Calculated properties

When the band of the rock of CH3 bonded to N (the 4th highest in wavenumber of 4 such; 5 modes per cell) at the reacting site after the step SiMe2(NMe2)2 → SiMe2(NMe2)* + NMe2* on clean alpha-Al₂O₃ (0001) (lateral cell size 1.4 nm²) is calculated with rev-vdW-DF2 (remark: not checked against measurements; other bonds also changed, which the equation doesn't show; the product may have lower forms), the infrared intensity (per cell, field normal to the surface) is 2.5 km/mol. When the band of the bend of OH bonded to two Hf (the 2nd highest in wavenumber of 5 such; one mode per cell) at the reacting site before the step O-H* + RuCp2 → O-Ru(C5H5)* + CpH on hydroxylated monoclinic HfO2(-111), with 2.3 terminal OH and 2.3 bridging OH per nm² (1.3 nm² cell) is calculated with PBEsol (remark: not checked against measurements), the infrared intensity (per cell, field normal to the surface) is 25 km/mol. We ran PBEsol on the band of the Si-H stretch of SiH bonded to three Si (one mode per cell) beside the reacting site before the step Si2H6(g) → SiH3* + SiH3* (at two bonded surface atoms (bare Si and bare Ge)) on H-terminated Si(110) (apart from the reaction site) (lateral cell size 1.3 nm²) (remark: not checked against measurements) and found that its infrared intensity (per cell, field normal to the surface) is 8.3 km/mol. We ran PBEsol on the band of the O-H stretch of weakly hydrogen-bonded OH bonded to In and Si (one mode per cell) at the reacting site before the step In-O-H* + HfCl4 → In-O-HfCl3* + HCl (earlier: InMe3 binds at O-H and loses Me as CH4, then H2O replaces the grafted group's Me with OH, releasing CH4 (twice)) on low-cristobalite SiO₂(101) (single-silanol coverage: 4.9 nm⁻²) (lateral cell size 1.6 nm²) (remark: not checked against measurements) and found that its infrared intensity (per cell, field normal to the surface) is 150 km/mol. When the band of the bend of CH bonded to two C, Ir and Ru (the 2nd highest in wavenumber of 3 such; one mode per cell) at the reacting site after the step Ru(EtCp)2 → C14H17Ru* + H* (Ru(EtCp)2 dissociates at a C-H bond of an ethyl's CH3) on adsorbate-free Ir(111) (lateral cell size 1.0 nm²) is calculated with rev-vdW-DF2 (remark: not checked against measurements; the product may have lower forms), the infrared intensity (per cell, field normal to the surface) is 0.3 km/mol. We ran r2SCAN+rVV10 on the band of the skeletal bend at C bonded to three C and N (mixed with the skeletal bend at SiH2 bonded to N and O; the 3rd highest in wavenumber of 3 such; one mode per cell) at the reacting site before the step O-SiH2(NHtBu)* + H2O → O-SiH2(OH)* + tBuNH2 (earlier: SiH2(NHtBu)2 binds at O-H and loses NHtBu as tBuNH2) on amorphous InGaZnO₄ surface with 6.9 OH groups per nm² (lateral cell size 1.2 nm²) (remark: not checked against measurements; one small patch, and a learned potential made the glass) and found that its infrared intensity (per cell, field normal to the surface) is 0.1 km/mol. When the band of the twist of CH2 bonded to C and three Mo (mixed with the rock of CH3 bonded to C; antisymmetric deformation of CH3 bonded to C; one mode per cell) at the reacting site before the step Et* + H* → C2H6 (earlier: C2H6 dissociates at a bond to H) on adsorbate-free Mo(110) (lateral cell size 1.1 nm²) is calculated with rev-vdW-DF2 (remark: not checked against measurements), the infrared intensity (per cell, field normal to the surface) is 0.4 km/mol. When the band of the antisymmetric C-H stretch of CH3 bonded to N (the highest in wavenumber of 3 such; 2 modes per cell) at the reacting site after the step N-H* + Hf(NMe2)4 → N-Hf(NMe2)3* + HNMe2 on amorphous Si₃N₄ at surface coverages of 4.3 nm⁻² for NH₂ and 4.3 nm⁻² for NH (lateral cell size 1.2 nm²) is calculated with rev-vdW-DF2 (remark: not checked against measurements; one small patch, and a learned potential made the glass; the product may have lower forms), the infrared intensity (per cell, field normal to the surface) is 0.2 km/mol. We ran rev-vdW-DF2 on the band of the antisymmetric W-F stretch of F bonded to Ru and W (one mode per cell) at the reacting site before the step WF4* → WF3* + F* (earlier: WF6 dissociates at its bond to F, then the fragment gives F to the face) on bare Ru(0001) (1.0 nm² cell) (remark: not checked against measurements) and found that its infrared intensity (per cell, field normal to the surface) is 0.0 km/mol. When the band of the W-Cl stretch of Cl bonded to Rh and W (mixed with the Rh-Cl stretch of Cl bonded to Rh and W; one mode per cell) at the reacting site after the step WCl5 → WCl4* + Cl* on adsorbate-free Rh(111) (lateral cell size 1.0 nm²) is calculated with rev-vdW-DF2 (remark: not checked against measurements; the product may have lower forms), the infrared intensity (per cell, field normal to the surface) is 0.7 km/mol. When the band of the symmetric C-H stretch of CH3 bonded to Si (one mode per cell) at the reacting site after the step SiH3CH3(g) → SiH2CH3* + H* (at the two atoms of one dimer (bare Ge and bare Ge)) on clean Ge(001)-2×1 (2.6 nm² cell) is calculated with rev-vdW-DF2 (remark: not checked against measurements; the product may have lower forms), the infrared intensity (per cell, field normal to the surface) is 0.0 km/mol.